Calculated properties

Crystal & Space group & Functional & Remark & Result \\
\hline
BiScTe3 & R3m, #160 & r2SCAN with spin–orbit coupling & The undoped crystal's own electrons and holes change the coefficient by 10 μV/K or more up to 10¹⁹ per cm³ at 300 K, up to 10¹⁹ at 600 K and up to 10²⁰ at 900 K, and the second set's often at heavier doping and lower temperature too. Those values hang on the gap, and on giving electrons and holes the same relaxation time. r2SCAN usually makes a gap too narrow. HSE06 gives these bands a gap of 0.03 eV & intrinsic carrier concentration at 300 K 2.2e+18 cm^-3; intrinsic carrier concentration at 600 K 1e+19 cm^-3; intrinsic carrier concentration at 900 K 2.6e+19 cm^-3 \\
Sr6SbP3 & P21/m & r2SCAN with spin–orbit coupling & The undoped crystal's own electrons and holes change the coefficient by 10 μV/K or more up to 10¹⁸ per cm³ at 900 K, and the second set's often at heavier doping and lower temperature too. Those values hang on the gap, and on giving electrons and holes the same relaxation time. r2SCAN usually makes a gap too narrow. HSE06 gives these bands a gap of 1.28 eV & intrinsic carrier concentration at 600 K 2.6e+15 cm^-3; intrinsic carrier concentration at 900 K 2.1e+17 cm^-3 \\
TiSnS3 & Pnma, #62 & r2SCAN with spin–orbit coupling & The undoped crystal's own electrons and holes change the coefficient by 10 μV/K or more up to 10¹⁹ per cm³ at 600 K and up to 10²⁰ at 900 K, and the second set's often at heavier doping and lower temperature too. Those values hang on the gap, and on giving electrons and holes the same relaxation time. r2SCAN usually makes a gap too narrow. HSE06 gives these bands a gap of 0.82 eV & intrinsic carrier concentration at 300 K 2.9e+16 cm^-3; intrinsic carrier concentration at 600 K 3.7e+18 cm^-3; intrinsic carrier concentration at 900 K 2.5e+19 cm^-3 \\
BaAg2Se2 & P-3m1 & r2SCAN with spin–orbit coupling & The undoped crystal's own electrons and holes change the coefficient by 10 μV/K or more up to 10¹⁸ per cm³ at 900 K, and the second set's often at heavier doping and lower temperature too. Those values hang on the gap, and on giving electrons and holes the same relaxation time. r2SCAN usually makes a gap too narrow. HSE06 gives these bands a gap of 1.50 eV & intrinsic carrier concentration at 600 K 6.5e+14 cm^-3; intrinsic carrier concentration at 900 K 4.4e+16 cm^-3 \\